{"formula": "orthorhombic BaPbHf2O6", "sg": "Amm2, No. 38", "xc": "PBE", "remark": "doubtful", "formation energy [eV atom⁻¹]": -2.90}